Calculated properties

RhPdCa2 in No. 225
functional: HSE06
remark: without LO-TO splitting
top zone-centre optical mode: 219 1/cm

Ga4Te3Se3 in No. 1
functional: r²SCAN+D4
ε∞ (isotropic average): 7.921
static refractive index n(0) averaged over directions: 2.814

SiGe9 in No. 8
functional: MACE-MPA-0 (machine-learned potential)
bulk elastic modulus: 75 GPa

Hg4TeSe3 in No. 215
functional: r2SCAN
formation enthalpy: -0.23 eV atom⁻¹